When O vacancy with added N near the amorphous Al$_{2}$O$_{3}$/amorphous InGaZnO$_{4}$ interface (6.6 Å into the amorphous InGaZnO4 from interface 2) is calculated with TASK (remark: one site in one model; the defect moves or rebonds away from this site; includes a wider rearrangement of the stack; an unsure charge correction; the same calculation in HSE06 missed its lab check), the (+5/-1) charge transition level above the a-InGaZnO$_{4}$ VBM is 1.06 eV.

When Cu substituting for Ga near the a-SiO$_{2}$/a-InGaZnO$_{4}$ interface (2.8 Å into the amorphous InGaZnO4 from interface 1) is calculated with HSE (remark: one site in one model; a metastable level; involves a charge at which the stack's own anions bond to each other), the (+1/0) charge transition level above the a-InGaZnO$_{4}$ VBM is 1.42 eV.